Calculated properties

compound  space group  theory  result
HfNbN  Pmn2₁  DFT (PBEsol)  vL (polycrystal) 5.980 km/s; speed of sound (shear waves, polycrystal) 3.412 km/s; ΘD (elastic) 468.4 K
LiYTeSe  R3m  DFT (PBEsol)  lowest zone-center optical phonon frequency (negative if imaginary) 103.6 1/cm; average electronic part of the relative permittivity 8.427; mean long-wavelength refractive index 2.903; optical anisotropy Δn (ne − no) -0.332